DFT results

scalar-relativistic LDA predicts that an isolated neutral P–Os atom pair (most stable electronic state found, E = 0 for the dissociated atoms) (remark: not checked against measurements; lacks spin-orbit coupling, which matters here) has a two-body interaction energy at 1.5 Å separation of 4.481 eV, a two-body interaction energy at 1.6 Å separation of -0.467 eV, a two-body interaction energy at 1.8 Å separation of -5.093 eV and a two-body interaction energy at 2 Å separation of -6.013 eV. rev-vdW-DF2 predicts that the reaction Al(CH3CH(CH3)O)(N(CH3)2)2* → Al(CH3CH(CH3)O)(N(CH3)2)* + N(CH3)2* on Al-terminated γ-TiAl(110) (remark: this method missed its lab check) has a forward barrier E_a,fwd, referenced to the adsorbed reactant of 0.67 eV and an apparent activation barrier, referenced to the gas-phase reactant of -2.45 eV. HSE06 predicts that P21/c monoclinic HfO₂ with cation-site V (6.25%) and anion-site N (3.12%) (zero stress, one Hf₃₀V₂O₆₂N₂ special quasirandom structure (SQS)) (remark: not checked against measurements) has a shortest lattice parameter of the pseudocubic cell of 5.124 angstrom, a second-longest pseudocubic lattice parameter of 5.144 angstrom and a length of the longest pseudocubic cell edge of 5.302 angstrom. CCSD(T)//ωB97X-D3(BJ) gives the gas-phase dissociative electron attachment e⁻ + MnMe → Mn + CH3⁻ (remark: not checked against measurements; a ground state's spin is unsure) a thermochemical threshold E_th(0 K) of 1.27 eV. r²SCAN+rVV10 predicts that the band of the Si-O stretch of O bonded to Ga and Si (one mode per cell) at the reacting site after the step O-H* + GaMe3 → O-GaMe2* + CH4 on alpha-cristobalite SiO₂ (101) surface carrying 4.9 × 10¹⁴ single silanols/cm² (cell area 1.6 nm²) (remark: the product may have lower forms) has a mean internuclear distance r of the bonds taking part in the stretch of 1.597 angstrom, a Cartesian force constant of the bonded pair projected onto the bond axis of 29.8 eV/Å² and a relative weight of the specified vibration in the band of 70 %. ωB97M-V//ωB97X-D3(BJ) gives gaseous dmp⁺ (rearranged, cation of: 3-dimethylaminopropyl radical) a ground-state spin multiplicity (2S + 1) of 1. r²SCAN with HSE06 band edges predicts that an Al(B) center in BN (F-43m, No. 216) (dopant-favourable growth limit, (Δμ_Al, Δμ_B) = (-0.63, 0) eV with respect to the elements) (remark: not checked against measurements) has a formation energy at the VBM for charge state 0 of 2.97 eV and a formation energy (E_F = E_g/2) of 2.97 eV. r²SCAN+rVV10 on rescaled r²SCAN geometries gives the S–vacancy complex in Mo (Im-3m, No. 229) (vacancies in thermal equilibrium, H₂S and H₂ partial pressures of 1 bar each, neglecting compound formation) (remark: not checked against measurements) a common logarithm of the equilibrium S-to-host atom ratio in solid solution at 100 °C of -19.5, a common logarithm of the equilibrium S-to-host atom ratio in solid solution at 400 °C of -11.2 and a common logarithm of the equilibrium S-to-host atom ratio in solid solution at 800 °C of -7.2. r²SCAN ΔSCF on HSE06 geometries gives a Ga atom (bonded to 4 As at 2.45 to 2.47 Å; 9.0 Å into the GaAs from the interface) in a stack of Al₂O₃/GaAs(001) stack (Ga-terminated substrate) (remark: atoms' shifts narrowly missed their lab check; one small model of the interface) a Ga 2p core-electron binding energy shift (ΔCEBE), with the GaAs interior average set to zero of 0.01 eV. r2SCAN predicts that a Ga atom (with a share of the trapped electrons; neighbours O at 1.91, 1.92 and 1.96 Å; nearest metal Zn at 2.49 Å; 1.54 Å from the defect) at an O vacancy holding one H (charge -1; as H on metal; the missing O was bonded to 1 Ga and 2 Zn; nearest metals Ga at 1.5 Å, Zn at 1.7 Å, Zn at 1.8 Å, Zn at 2.7 Å and Ga at 3.3 Å) in amorphous oxide with a metal composition of In:Ga:Zn = 1:3:6 (remark: not checked against measurements; a learned potential made the glass; metals trap two of the electrons, and in HSE06 such forms are almost never as stable as charge +1; without the cell's charged background, about 0.2 eV higher per unit of positive charge; with the core hole its sign may differ) has an initial-state ΔBE(Ga 1s) vs. the Ga mean in the defect-free film of 0.09 eV and an initial-state chemical shift of the Ga 1s XPS binding energy from the same atom's defect-free value of 0.14 eV. B2GP-PLYP-D3(BJ)//ωB97X-D3(BJ) gives gaseous SnBr4 (name: tin tetrabromide) (remark: not checked against measurements) a vertical ionization energy of 10.98 eV, an adiabatic IE of 10.23 eV, an electron affinity (vertical) of 1.64 eV, an adiabatic electron affinity (AEA) of 2.59 eV and an anion vertical detachment energy of 3.46 eV. HSE06 on r²SCAN+rVV10 geometries gives tetragonal (P42/nmc) ZrO2 with Al on 6.25% of the cation sites and compensating vacancies on 1.56% of the O sites (clamped to the polar phase's (111) plane at +1% biaxial strain, in its own lowest orientation, one quasi-random Zr30Al2O63 cell) (remark: the same calculation in r2SCAN+rVV10 missed its lab check) an energy above the polar Pca2_1 film of 9.3 meV per formula unit. rev-vdW-DF2 gives the reaction Si3H8* → SiH3SiHSiH3* + H* on Si-terminated C54-TiSi2(111) precovered with 8.8 Si per nm² (1.36 nm² cell) (remark: not checked against measurements) a reaction energy with each species adsorbed separately of -0.71 eV. HSE06 predicts that wurtzite-type Ga₀.₇₅Sc₀.₂₅N with aluminum substituted on 25% of the cation sites (zero stress, one Ga₂₄Sc₁₂Al₁₂N₄₈ special quasirandom structure (SQS), single-domain) (remark: not checked against measurements) has an elastic stiffness constant C11 of 316 GPa, an elastic stiffness constant C12 of 142 GPa, an elastic stiffness constant C13 of 121 GPa, an elastic stiffness constant C33 of 266 GPa and an elastic stiffness constant C44 of 91 GPa. HSE06 predicts that an O vacancy with added N near the interface of amorphous Al2O3 on amorphous SiO2 (1.2 Å into the amorphous Al2O3 from interface 1) (remark: one site in one model) has a net spin magnetic moment in charge state -1 of 0.00 Bohr magnetons, a d(N–Al), shortest bond of the N atom, q = -1 of 1.815 angstrom and an IAO partial charge on N (charge state -1) of -1.17 e. transition-state theory on rev-vdW-DF2//r²SCAN+rVV10 predicts that the reaction [C2H3O2]* + Mo(cht)(CO)3 → [C2H3O2]Mo(cht)(CO)2* + CO (Mo(cht)(CO)3 = tricarbonyl(cycloheptatriene)molybdenum) at a full inhibitor layer of acetic acid (bound by AcOH → C2H3O2* + ½ H2; 7.4 per nm²) on bare W(110) (1.48 nm² cell, gas at 10 Pa) (remark: not checked against measurements; an unconfirmed saddle; with estimated vibrations) has an Arrhenius E_a of the reaction from the adsorbed state at 250 °C of 1.63 eV, a log10(k/s⁻¹) from the adsorbed state at 250 °C of -6.3, a lg(k_rev/s⁻¹), T = 250 °C of 9.4 and a log10 of the reactive sticking coefficient at 250 °C of -19.9. r²SCAN+rVV10 predicts that AlMe3 adsorbed on the bare (100) surface of NiO (non-dissociative adsorption, θ = 0.73 nm⁻²) (remark: no Hubbard U) has a shortest interfacial Al-Ni bond, adsorbate Al to substrate Ni of 2.58 angstrom, a shortest interfacial C-Ni bond, adsorbate C to substrate Ni of 2.26 angstrom, a shortest interfacial Al-O bond, adsorbate Al to substrate O of 1.83 angstrom, a largest-magnitude change in Al-C bond length on adsorption (signed) of 0.097 angstrom and a largest-magnitude change in C-H bond length on adsorption (signed) of 0.013 angstrom. transition-state theory on HSE06-D3(BJ)//r²SCAN+rVV10 predicts that the reaction Mo(NtBu)2(NMe2)2 → Mo(NtBu)2(NMe2)* + NMe2* (Mo(NtBu)2(NMe2)2 = bis(tert-butylimido)bis(dimethylamido)molybdenum) on amorphous MoO3 with 4.1 OH per nm² (a model of molybdenum's native oxide) (1.46 nm² cell, gas at 10 Pa) (remark: r2SCAN+rVV10 missed its lab check on sticking probabilities; an electron probably moves on adsorption; from a constrained structure, not a true saddle; one patch of a glass that a learned potential made; the adsorbed molecule is an ion; the product can fall back, so it assumes a further step that takes 1 s; with estimated vibrations) has a lg(r_net / s⁻¹) per site, competing pathways excluded, T = 150 °C of -4.1, a lg(r_net / s⁻¹) per site, competing pathways excluded, T = 250 °C of -3.1, a lg(r_net / s⁻¹) per site, competing pathways excluded, T = 350 °C of -5.4 and a lg(r_net / s⁻¹) per site, competing pathways excluded, T = 450 °C of -7.4. ωB97M-V/SMD//B3LYP-D4 gives the third intermediate in the aqueous oxidation of the Ge-S bond of GeH2(OH)-SGeH3 (a cluster model of GeS2) by H2O2 (3 further explicit waters, etchant at 1 mol/L, multistep oxidation; at this point: adduct after the oxidant has split) a Wiberg bond index of the Ge–S bond to the leaving group of 0.74, a central Ge atomic charge (IAO) of 0.87 e and an IAO charge on the leaving S of 0.48 e. HSE06-D3//r²SCAN+rVV10 predicts that atomic N adsorbed on chlorinated rutile TiO2(110), with 2.6 terminal Cl and 2.6 bridging Cl per nm² (at an adsorbate coverage of 0.87 per square nanometre) (remark: not checked against measurements; depends on the slab's thickness; at best metastable, as a reacted form is lower in r2SCAN+rVV10; a bond of the surface opens) has a ΔE_ads (negative means binding) of -1.42 eV and an adsorption energy per half N₂ molecule consumed, free N₂ as reference of 3.49 eV. r²SCAN ΔSCF on HSE06 geometries predicts that a Si atom (bonded to 1 O at 1.66 Å and 2 Si at 2.38 Å; 1.5 Å from the defect's centre; 0.9 Å into the Si from the interface) at an O vacancy (charge 0; 0.3 Å into the Si from the interface) in a stack of SiO2 on Si(001) under 1.5% biaxial tension (remark: atoms' shifts narrowly missed their lab check; one small model of the interface; the frozen core made Si's shifts 12% too large in test molecules) has a Si 2p BE shift vs. the same atom without the defect of -0.69 eV. optB88-vdW//r²SCAN+rVV10 predicts that the reaction OH* + aniline → NHPh* + H2O on silicon (100)-(2×1) surface in which every dimer carries one OH group and one hydrogen atom (OH always on the same side of the row) (1.18 nm² supercell) (remark: r2SCAN+rVV10 missed its lab check on barriers) has an activation barrier from the adsorbed state of 1.50 eV and a TS energy relative to separated reactants of 0.63 eV. LAK on r²SCAN geometries gives the metal atom (of those within 4 Å) whose 1s level changes most at an O vacancy (charge +2) in amorphous In-Ga-Zn oxide (In:Ga:Zn = 1:2:1) (remark: such values missed their lab check, which had only other elements; a learned potential made the glass; some sites include a lasting rearrangement of the glass) a ¹¹⁵In C_Q magnitude (mean of 4 In sites) of 221 MHz, a ¹¹⁵In quadrupole coupling e²qQ/h (C_Q), smallest magnitude among 4 sites occupied by In of 154 MHz, a highest absolute value of C_Q(¹¹⁵In) across 4 sites occupied by indium of 308 MHz and a 1σ scatter of absolute ¹¹⁵In C_Q values over 4 sites occupied by In of 66 MHz. r²SCAN+rVV10 gives a shorted capacitor of tetragonal (P4mm) KNbO3 (001) between Rh(001) electrodes (17 cation planes thick, ending in KO, fcc Rh strained to fit the film, abrupt single-domain model) (remark: not checked against measurements; a band edge is near the Fermi level in r2SCAN+rVV10, so carriers may spill into the film) a zero-field out-of-plane polarisation of the structure at the centre of the film of 31.7 μC cm⁻² and a D at the film center of 30.8 μC cm⁻².